Simulation summary

HSE06@PBE run on WMoO6 (P4mm, #99), at 3 GPa finished: computed lowest direct band-gap energy E_dir = 1.834 eV
LDA run on CdSn2GeO4 (Cm, #8) finished: computed lowest direct band-gap energy E_dir = 1.323 eV
PBEsol run on SrCaTi2O6 (P4/mmm, #123), on the lattice of SrCaHf2O6 finished: computed lowest direct band-gap energy E_dir = 1.723 eV
HSE03 run on Ag2PbO2 (C2/c, #15) finished: computed lowest direct band-gap energy E_dir = 2.296 eV